Crystal  Symmetry  Functional  Result  observed
V7Ni2Sb8  Cm  r2SCAN  atomic volume 19.9 Å³/atom  -
OsSi₂ (osmium disilicide)  C2/m, #12  r2SCAN  ρ_calc 9.65 g cm⁻³; energy relative to the most stable decomposition products 72 meV per atom; cohesive energy 6.23 eV per atom; density of states at the Fermi energy 0.09 per eV per atom  OsSi2 (orthorhombic, Cmce): density = 9.66 g/cm³ (X-ray density, X-ray diffraction)
BaPdS₂  Cmcm, #63  HSE06  calculated band gap E_g 1.19 eV  -
Ga4O5  Pmm2  r2SCAN  atomic volume 15.2 Å³/atom  -